When 3C-SiC is calculated with Vashishta (force field), the E − E(R3m) is -12.93 meV per atom.